DFT results

compound & theory & result \\
\hline
Al(SH) + H$_{3}$Si–SnH$_{3}$ insertion reaction & CCSD(T) at the basis limit & insertion barrier 66.55 kJ/mol; reaction energy -109.09 kJ/mol; singlet-triplet gap of the attacker 232.27 kJ/mol \\
P-for-Si substitution in layer 1 of wide a-Ti$_{0.50}$Si$_{0.50}$/Si interface sample 4 (site 6, NN: 4 Ti + 3 Si) & a tunnelling model on r2SCAN (VASP, relaxed) & log10 of the contact resistivity in Ω cm² -9.33 \\
(10$\bar{1}$3) GB in Ru with two substitutional S solutes, one at the site of large Voronoi volume and one at the site of small Voronoi volume & r2SCAN (CP2K, on a learned potential's structure) & specific resistance 0.7315 fΩ m² \\
C-doped Ru (10$\bar{1}$1) GB (interstitial site 1) & r2SCAN (our DFT code, on a learned potential's structure) & specific resistance 0.6178 fΩ m² \\
Ga hopping along Se(for O)-Si⁴⁺-O at a Si(001)/SiO2 interface, model B (around 27: Si-O-Si 153° and 144°) & PET-MAD (a learned potential) & energy change in the hop 0.832 eV; migration barrier 1.14 eV \\
the insertion of GaH into H3Si-I & ωB97M-V (Psi4) & binding energy of the complex 20.63 kJ/mol; insertion barrier 35.35 kJ/mol; reaction energy -123.95 kJ/mol \\
chemisorbed O on 1 ML Cu/Ru(0001) & r2SCAN (our DFT code, four layers) & O adsorption energy at 1/4 ML -2.17 eV; O adsorption energy from 1/4 to 1/2 ML -1.06 eV; O adsorption energy from 1/2 to 1 ML 0.515 eV; change in work function at 1/4 ML 0.78 eV \\
HF$_{2}$Si-OSiH$_{3}$ (g) & OrbMol (a learned potential, on PBE0 structures) & Si-O bond energy 6.092 eV; reaction energy with an F atom -0.701 eV \\
S substituting for Ge in the film of an amorphous Ti$_{0.50}$(Si,Ge)0.50 contact on Si$_{0.5}$Ge$_{0.5}$ (site 6, 3 Ti and 4 Ge neighbors, sample 1) & r2SCAN (VASP, relaxed) & segregation energy from the bulk -2.09 eV; shift of the electron barrier 0.164 eV; volume added by the dopant 3.71 Å³ \\
a Σ11(113) grain boundary in Ir with O in hole 1 & r2SCAN meta-GGA & segregation energy per defect -1.54 eV; boundary energy -1.41 J/m²; excess volume 0.895 Å; specific resistance 0.8223 fΩ m² \\
C-doped Mo Σ5(310) grain boundary (interstitial site 3, 2× cell) & LDA (VASP, on a learned potential's structure) & segregation energy per defect -2.69 eV \\
B migration along Si⁴⁺-O-Si⁴⁺ in amorphous SiO$_{2}$ (model B, across site 27, Si-O-Si angle 137°) & PET-MAD (a learned potential) & energy change in the hop -0.321 eV; migration barrier 0.812 eV \\